With SevenNet-0 (machine-learned potential), we obtain for the scandium lead niobium oxide ScPb2NbO6 [Pmm2] (remark: without LO-TO splitting) a highest zone-center phonon frequency of 749 cm⁻¹.
With PET-MAD-S 1.6 (machine-learned potential), we obtain for In3Al2GaN3As3 [Cm] (remark: without LO-TO splitting) a highest zone-center phonon frequency of 675 cm⁻¹.